Simulation summary

PBEsol run on Mo2S3Te, W substituting for Mo (next to 4 S and 2 Te) in a sheet, 1 in 12 (remark: doubtful) finished: electron affinity χ = 4.54 eV